Pb2HfSnO6 in Fm-3m by r2SCAN meta-GGA -> theoretical density 9.713 g cm⁻³, average nearest-neighbor distance 2.215 angstrom, lattice parameter along the a axis 8.205 angstrom, mean distance between the tin site and the 6 closest atoms 2.041 angstrom
Al3SbAs2 in P-3m1, P3m1 site ordering, fraction of unlike pairs = 17% by r2SCAN meta-GGA -> theoretical density 4.884 g cm⁻³, average nearest-neighbor distance 2.645 angstrom, lattice parameter along the a axis 3.786 angstrom, lattice parameter c 19.31 angstrom
Co3Ga2Ge in Cmmm, AFM stacking of FM (001) layers by DFT (PBEsol) -> theoretical density 9.289 g cm⁻³, average nearest-neighbor distance 2.428 angstrom
MgNa2SiSe4 in I-42m by DFT (PBEsol) -> theoretical density 3.154 g cm⁻³, average nearest-neighbor distance 2.463 angstrom, lattice parameter along the a axis 5.687 angstrom, lattice parameter c 13.49 angstrom, mean distance between the sodium site and the 4 closest atoms 2.827 angstrom
TiZr2C2 in Immm by r2SCAN meta-GGA -> theoretical density 5.850 g cm⁻³, average nearest-neighbor distance 2.228 angstrom, lattice parameter along the a axis 3.224 angstrom, unit cell dimension b 4.707 angstrom, lattice parameter c 9.516 angstrom, mean distance between the titanium site and the 4 closest atoms 2.215 angstrom
PtPdSb4 in Imma by r2SCAN meta-GGA -> theoretical density 9.136 g cm⁻³, average nearest-neighbor distance 2.850 angstrom, lattice parameter along the a axis 9.327 angstrom, unit cell dimension b 13.17 angstrom, lattice parameter c 9.332 angstrom
ordered Hf0.5Zr0.5SnO4 in Pm by r2SCAN meta-GGA -> theoretical density 7.531 g cm⁻³, average nearest-neighbor distance 2.037 angstrom, lattice parameter along the a axis 6.031 angstrom, unit cell dimension b 3.463 angstrom, lattice parameter c 7.185 angstrom, angle β between the conventional lattice vectors a and c 111.0 deg
LaBiGeN2O2 in P3m1 by DFT (PBEsol) -> theoretical density 6.508 g cm⁻³, average nearest-neighbor distance 2.065 angstrom, lattice parameter along the a axis 3.922 angstrom, lattice parameter c 9.203 angstrom, mean distance between the bismuth site and the 7 closest atoms 2.479 angstrom
Zn4BiSe2Cl in I4/mmm by r2SCAN meta-GGA -> theoretical density 6.736 g cm⁻³, average nearest-neighbor distance 2.703 angstrom, lattice parameter along the a axis 5.488 angstrom, lattice parameter c 10.87 angstrom, mean distance between the zinc site and the 6 closest atoms 2.735 angstrom
KSbF4 in C2 by r2SCAN meta-GGA -> theoretical density 3.702 g cm⁻³, average nearest-neighbor distance 2.122 angstrom, unit cell dimension b 4.589 angstrom, mean distance between the potassium site and the 8 closest atoms 2.818 angstrom
In3AsSb2 in P-3m1, P3m1 order with 33% unlike pairs by r2SCAN meta-GGA (remark: doubtful: a label or description may not fit the structure that was computed) -> theoretical density 6.932 g cm⁻³, average nearest-neighbor distance 2.939 angstrom, lattice parameter along the a axis 4.166 angstrom, lattice parameter c 21.12 angstrom
ErMg2La in Fm-3m by DFT (PBEsol) (remark: doubtful: the run may have ended in a false, metastable or unconverged electronic or spin state) -> theoretical density 5.122 g cm⁻³, average nearest-neighbor distance 3.343 angstrom, lattice parameter along the a axis 7.720 angstrom, mean distance between the erbium site and the 8 closest atoms 3.343 angstrom
BaNiSnGe2 in I4mm by DFT (PBEsol) -> theoretical density 7.135 g cm⁻³, average nearest-neighbor distance 2.651 angstrom, lattice parameter along the a axis 4.568 angstrom, lattice parameter c 10.26 angstrom, mean distance between the barium site and the 17 closest atoms 3.466 angstrom
CoCuAl2 in P4/mmm by DFT (PBEsol) -> theoretical density 6.064 g cm⁻³, average nearest-neighbor distance 2.478 angstrom, lattice parameter along the a axis 2.859 angstrom, lattice parameter c 5.910 angstrom, mean distance between the cobalt site and the 14 closest atoms 2.640 angstrom
Na2CuPS4 in I-42m by DFT (PBEsol) -> theoretical density 2.612 g cm⁻³, average nearest-neighbor distance 2.258 angstrom, lattice parameter along the a axis 5.184 angstrom, lattice parameter c 12.71 angstrom, mean distance between the sodium site and the 4 closest atoms 2.695 angstrom
V2MnIr9 in P4/mmm by r2SCAN meta-GGA (remark: not the ground state) -> theoretical density 18.80 g cm⁻³, average nearest-neighbor distance 2.658 angstrom, lattice parameter along the a axis 3.816 angstrom, lattice parameter c 11.45 angstrom, mean distance between the manganese site and the 12 closest atoms 2.723 angstrom
Sn3Cd3Se5Te in P4mm by r2SCAN meta-GGA -> theoretical density 6.417 g cm⁻³, average nearest-neighbor distance 2.848 angstrom, lattice parameter along the a axis 4.192 angstrom, lattice parameter c 17.91 angstrom, mean distance between the cadmium site and the 6 closest atoms 2.954 angstrom
La5SbBi4 in I4/m by r2SCAN meta-GGA -> theoretical density 7.508 g cm⁻³, average nearest-neighbor distance 3.304 angstrom, lattice parameter along the a axis 10.49 angstrom, lattice parameter c 6.637 angstrom, mean distance between the lanthanum site and the 6 closest atoms 3.319 angstrom
LiMgPdSn-type MnFeCoGa, biaxial ε_∥ = +0.75%, (001) plane by r2SCAN meta-GGA -> theoretical density 8.338 g cm⁻³, average nearest-neighbor distance 2.493 angstrom, minimum distance from Mn to its nearest neighbors 2.493 angstrom, longest Mn–X distance (X = first-shell neighbor) 2.493 angstrom, strain along the (001) plane normal -2.461 %
Mn4CoGa in C2/m by DFT (PBEsol) (remark: doubtful) -> theoretical density 8.576 g cm⁻³, average nearest-neighbor distance 2.403 angstrom, lattice parameter along the a axis 7.972 angstrom, unit cell dimension b 3.621 angstrom, lattice parameter c 4.974 angstrom, angle β between the conventional lattice vectors a and c 110.0 deg
Gd3FeIn in Pm-3m by DFT (PBEsol) -> theoretical density 8.294 g cm⁻³, average nearest-neighbor distance 2.733 angstrom, lattice parameter along the a axis 5.048 angstrom, mean distance between the gadolinium site and the 2 closest atoms 2.524 angstrom
Co2PtFe4 in I4mm by DFT (PBEsol) -> theoretical density 10.94 g cm⁻³, average nearest-neighbor distance 2.440 angstrom, lattice parameter along the a axis 2.780 angstrom, lattice parameter c 21.07 angstrom, mean distance between the iron site and the 12 closest atoms 2.556 angstrom
ordered Mg0.5Zn0.5Sc2Se4 in F-43m, biaxial ε_∥ = -0.5%, (001) plane by r2SCAN meta-GGA -> theoretical density 4.402 g cm⁻³, average nearest-neighbor distance 2.562 angstrom, minimum distance from Se to its nearest neighbors 2.485 angstrom, longest Se–X distance (X = first-shell neighbor) 2.727 angstrom, strain along the (001) plane normal 0.593 %
VCrMnGe in F-43m, -1.2% axial strain in the [110] direction by DFT (PBEsol) (remark: doubtful) -> theoretical density 8.047 g cm⁻³, average nearest-neighbor distance 2.479 angstrom, minimum distance from Cr to its nearest neighbors 2.480 angstrom, longest Cr–X distance (X = first-shell neighbor) 2.501 angstrom, ⟨ε_⊥⟩ 0.382 %
Li2CdSTe in P3m1 by DFT (PBEsol) -> theoretical density 4.380 g cm⁻³, average nearest-neighbor distance 2.606 angstrom, lattice parameter along the a axis 4.269 angstrom, lattice parameter c 6.869 angstrom, mean first-shell distance at the Li site 2.831 angstrom
CeLi2In in P4/mmm, P4/mmm site ordering, fraction of unlike pairs = 33% by DFT (PBEsol) -> theoretical density 5.485 g cm⁻³, average nearest-neighbor distance 2.899 angstrom
Ag2ScAlSTe3 in P1 by HSE06 hybrid DFT -> theoretical density 4.905 g cm⁻³, average nearest-neighbor distance 2.509 angstrom, lattice parameter along the a axis 6.216 angstrom, unit cell dimension b 6.254 angstrom, lattice parameter c 7.477 angstrom, mean distance between the scandium site and the 4 closest atoms 2.711 angstrom
ZnPbSi4N2 in P-6m2 by r2SCAN+rVV10 -> theoretical density 5.269 g cm⁻³, average nearest-neighbor distance 2.251 angstrom, lattice parameter along the a axis 2.940 angstrom, lattice parameter c 17.38 angstrom, mean distance between the silicon site and the 3 closest atoms 2.215 angstrom
Zr3MoCo2Cu2 in P4mm by r2SCAN meta-GGA -> theoretical density 8.149 g cm⁻³, average nearest-neighbor distance 2.611 angstrom, lattice parameter along the a axis 4.478 angstrom, lattice parameter c 6.245 angstrom, mean distance between the zirconium site and the 14 closest atoms 2.983 angstrom
Rb2CuCrI6 in P-3m1 by HSE06 hybrid DFT -> theoretical density 4.466 g cm⁻³, average nearest-neighbor distance 2.995 angstrom, lattice parameter along the a axis 8.083 angstrom, lattice parameter c 6.887 angstrom, mean distance between the copper site and the 6 closest atoms 2.874 angstrom
BaAgZn6 in P4/mmm by DFT (PBEsol) (remark: doubtful) -> theoretical density 6.647 g cm⁻³, average nearest-neighbor distance 2.698 angstrom, lattice parameter c 7.925 angstrom, mean distance between the zinc site and the 5 closest atoms 2.612 angstrom
Ni12AlP3 in P4/mmm by r2SCAN meta-GGA -> theoretical density 8.172 g cm⁻³, average nearest-neighbor distance 2.405 angstrom, lattice parameter along the a axis 3.473 angstrom, lattice parameter c 13.89 angstrom, mean distance between the phosphorus site and the 12 closest atoms 2.442 angstrom